Computed values

Formula & Symmetry & System & Method & Remark & True compressive stress at 8% compression [GPa] & True compressive stress at 10% compression [GPa] & True compressive stress at 12% compression [GPa] & True compressive stress at 14% compression [GPa] & True compressive stress at 14.7% compression [GPa] & True compressive stress at 15.4% compression [GPa] \\
\hline
Ru & Fm-3m & in compression along [110], other stresses relaxed & DFT-r2SCAN & past the first instability in r2SCAN & 56.8 & 75.3 & 94.5 & 112.9 & 114.5 & 113.7 \\